{"formula": "rhombohedral Au₃Bi₃Sn", "sg": "R-3, no. 148", "xc": "r2SCAN+rVV10", "nearest-neighbour Au–Bi distance [Å]": 2.81, "nearest-neighbour Au–Sn distance [Å]": 2.85}
{"formula": "rhombohedral Au₂SbSi", "sg": "R-3m, no. 166", "xc": "r2SCAN", "nearest-neighbour Au–Si distance [Å]": 2.58, "nearest-neighbour Au–Sb distance [Å]": 2.88}
{"formula": "triclinic C₁₆H₁₇N₃O₃", "sg": "P-1, no. 2", "xc": "r2SCAN+rVV10", "nearest-neighbour C–H distance [Å]": 1.08, "nearest-neighbour C–O distance [Å]": 1.22, "nearest-neighbour O–N distance [Å]": 1.24, "minimum N–N interatomic distance [Å]": 1.28, "nearest-neighbour C–N distance [Å]": 1.38, "minimum C–C interatomic distance [Å]": 1.39}
{"formula": "Y6SbS4", "sg": "Cmcm", "xc": "r2SCAN", "nearest-neighbour Y–S distance [Å]": 2.69, "nearest-neighbour Y–Sb distance [Å]": 3.04}
{"formula": "orthorhombic SbSe₄Sn₂", "sg": "Fdd2, no. 43", "xc": "r2SCAN+rVV10", "nearest-neighbour Sb–Se distance [Å]": 2.72, "nearest-neighbour Sn–Se distance [Å]": 2.78}
{"formula": "monoclinic InRb₅S₄", "sg": "P2₁/m, no. 11", "xc": "r2SCAN+rVV10", "nearest-neighbour In–S distance [Å]": 2.49, "nearest-neighbour Rb–S distance [Å]": 3.12}
{"formula": "PuTiBr6", "sg": "C2/m", "xc": "r2SCAN+U+rVV10", "nearest-neighbour Ti–Br distance [Å]": 2.57, "nearest-neighbour Pu–Br distance [Å]": 2.86}
{"formula": "tetragonal GdIrRuSi₂", "sg": "I-4m2, no. 119", "xc": "r2SCAN", "nearest-neighbour Ir–Si distance [Å]": 2.38, "nearest-neighbour Ru–Si distance [Å]": 2.38, "nearest-neighbour Gd–Si distance [Å]": 3.18}
{"formula": "tetragonal CuSi₂V", "sg": "P4/nmm, no. 129", "xc": "r2SCAN", "nearest-neighbour Cu–Si distance [Å]": 2.39, "minimum Si–Si interatomic distance [Å]": 2.45, "nearest-neighbour V–Si distance [Å]": 2.53}
{"formula": "TiIr6Zn5", "sg": "Cmmm", "xc": "r2SCAN", "nearest-neighbour Ir–Zn distance [Å]": 2.59, "nearest-neighbour Ti–Ir distance [Å]": 2.62}
{"formula": "orthorhombic CuNZr₂", "sg": "Cmcm, no. 63", "xc": "r2SCAN", "nearest-neighbour Zr–N distance [Å]": 2.25, "minimum Cu–Cu interatomic distance [Å]": 2.59}
{"formula": "tetragonal InMg₂Pt", "sg": "P4/mmm, no. 123", "xc": "r2SCAN", "nearest-neighbour Mg–Pt distance [Å]": 2.72, "minimum In–In interatomic distance [Å]": 3.09}